Calculated properties

r2SCAN predicts that interstitial C at the Σ5 (310)[001] symmetric tilt grain boundary in fluorite CoSi2 (solute coverage 1.12 atoms/nm²) (remark: a lower structure may exist) has a nearest-neighbor C-Si distance (shortest) of 1.89 Å, a nearest-neighbor C-Co distance (shortest) of 2.10 Å, a Bader charge of the C solute of -2.24 e and an additional expansion perpendicular to the boundary plane vs. the clean boundary of 0.02 Å. r2SCAN predicts that interstitial C at the asymmetric 104° grain boundary (2 -3 5)/(-1 0 -1) in MnP-type NiSi (site ranked 18 of 147 from the most stable by a learned potential, 0.79 solute atoms per nm²) (remark: may depend on the cell's size) has a nearest-neighbor C-Si distance (shortest) of 1.87 Å, a Bader charge of the C solute of -2.41 e and a V_Voronoi(C solute) of 9.0 Å3. r2SCAN gives C trapped at a vacancy of Ir in IrSi in Pnma (C next to 3 Si and 1 Ir) a shortest C-Si interatomic distance of 1.88 Å, a shortest C-Ir interatomic distance of 2.07 Å and a distance from C to the nearest ideal Ir lattice site (vacant) of 1.07 Å.